First-principles data

Formula  Space group  Functional  Result
ordered LaPd$_{2}$Sb$_{1.5}$P$_{0.5}$  P$\bar{4}$m2, #115  HSE06  calculated band gap including spin-orbit coupling 0.00 eV
ZnCo$_{2}$Cl$_{6}$  C2/c, #15  r2SCAN+U+rVV10  E$_{form}$ -1.09 eV atom⁻¹
Li2NiCoF6  R3  r2SCAN+U  volume magnetization μ$_{0M}$ 0.11 T
Zr$_{2}$In$_{9}$  P$\bar{3}$m1, #164  r2SCAN  bulk modulus 62 GPa
Ti2NbPt9  P4/mmm  r2SCAN  Nb NQCC (absolute value) 11.0 MHz; highest zero-field quadrupole resonance frequency of the Nb nuclei 1.83 MHz
C$_{18}$H$_{17}$Cl$_{2}$NO$_{5}$  P1, #1  r2SCAN+rVV10  average QTAIM charge of C 0.19 e; average QTAIM charge of H 0.08 e; average QTAIM charge of O -0.90 e; average QTAIM charge of N 0.37 e; average QTAIM charge of Cl -0.29 e
ScVAs  Pnma, #62  r2SCAN  net spin moment 0.00 μB/atom
La$_{2}$NiZn  P2$_{1}$/m, #11  r2SCAN  imaginary part of the interband dielectric function at 0.5 eV 78; imaginary part of the interband dielectric function at 0.75 eV 56; imaginary part of the interband dielectric function at 1 eV 47; imaginary part of the interband dielectric function at 1.25 eV 34; imaginary part of the interband dielectric function at 1.5 eV 25; imaginary part of the interband dielectric function at 2 eV 16